First-principles data

Cu2CdSnO4 (P-3m1), -0.8% biaxial strain in the (11-20) plane | MACE-MPA-0 (machine-learned potential) | strain energy per atom: 1.145 meV/atom | direction-averaged in-plane stress σip (positive for tension): -1.538 GPa
Pb2SeS (P4/mmm), +2.4% uniaxial strain along [001], other dimensions held | PBE | strain energy per atom: 5.415 meV/atom | σ_uniaxial (tensile > 0): 2.441 GPa
orthorhombic BiSbO4 (#65), +2.4% [001] uniaxial strain | PBE | strain energy per atom: 5.373 meV/atom | σ_uniaxial (tensile > 0): 4.886 GPa
orthorhombic MnFePtNi (#47), +3% strain along [001], no Poisson relaxation | PBEsol (remark: doubtful) | strain energy per atom: 10.43 meV/atom
anatase TiO2, under biaxial strain of +0.8% in the (100) plane | CHGNet 0.3.0 (machine-learned potential) | strain energy per atom: 0.868 meV/atom | direction-averaged in-plane stress σip (positive for tension): 1.412 GPa
hcp Cu, +3% [11-20] uniaxial strain | MACE-MPA-0 (machine-learned potential) | strain energy per atom: 3.483 meV/atom | σ_uniaxial (tensile > 0): 2.854 GPa
monoclinic Ga3AlO6 (#8), -1% [001] uniaxial strain | SevenNet-0+D3(BJ) (machine-learned potential) | strain energy per atom: 0.653 meV/atom | σ_uniaxial (tensile > 0): -2.041 GPa
Hf2SSe2Te, nanosheet, under an in-plane biaxial strain of +1.6% | PBEsol | strain energy per atom: 4.453 meV/atom | average in-plane stress (tensile positive): 1.156 N/m
orthorhombic NbVP2 (#44), biaxially strained by -4.5% in the (001) plane, cell otherwise fixed | SevenNet-0 (machine-learned potential) | strain energy per atom: 77.82 meV/atom | direction-averaged in-plane stress σip (positive for tension): -20.55 GPa
monoclinic CoPtNi2Si4 (#6), under biaxial strain of +2% in the (001) plane | GFN1-xTB (tight binding) (remark: doubtful: it relaxed to a cell whose proportions differ from the given one's by over 8%) | strain energy per atom: 5.812 meV/atom | direction-averaged in-plane stress σip (positive for tension): 3.077 GPa
tetragonal LaNbSe4 (#88), under biaxial strain of -3% in the (001) plane | PBE | strain energy per atom: 11.69 meV/atom | direction-averaged in-plane stress σip (positive for tension): -2.101 GPa
HgZnSSe (R3m), -3.6% uniaxial strain along [0001] | PET-OMAD-S (machine-learned potential) | strain energy per atom: 8.209 meV/atom | σ_uniaxial (tensile > 0): -3.012 GPa
tetragonal BaTiO3, under biaxial strain of +2.4% in the (100) plane | PBE+U (remark: doubtful) | strain energy per atom: 11.24 meV/atom | direction-averaged in-plane stress σip (positive for tension): 5.064 GPa
anti-CdCl2-type Cs2O, under biaxial strain of -3.6% in the (0001) plane | MACE-MPA-0 (machine-learned potential) (remark: doubtful: it relaxed to a cell whose proportions differ from the given one's by over 8%) | strain energy per atom: 7.992 meV/atom | direction-averaged in-plane stress σip (positive for tension): -1.029 GPa
monoclinic HfTiO4 (#7), under biaxial strain of -1% in the (010) plane | PET-OMat-S (machine-learned potential) | strain energy per atom: 2.837 meV/atom | direction-averaged in-plane stress σip (positive for tension): -4.185 GPa
In2SeS, nanosheet, under an in-plane biaxial strain of -1% | PBE | strain energy per atom: 2.058 meV/atom | average in-plane stress (tensile positive): -0.727 N/m